Simulation summary

Q: What does r2SCAN give for the neutral point defect v_As in LaPtAs (space group No. 194) (supercell of 36 atoms)?
A: The density of states within about 0.4 eV of the Fermi level is 0.303 states/eV per atom.

Q: What does r2SCAN give for a neutral Nb vacancy (site 2 of 3) in Ta2Nb3C2N3 (space group P3m1) (40-atom cell)?
A: The density of states within about 0.4 eV of the Fermi level is 0.386 states/eV per atom.

Q: What does LDA give for the (11-20) surface of InAl4As4Sb (space group R3m) (4.1 Å film)?
A: The calculated smallest direct gap is 1.930 eV.

Q: What does PBE0 give for FrLiAg2S2 (space group No. 12)?
A: The median energy of the optical transitions is 7.317 eV.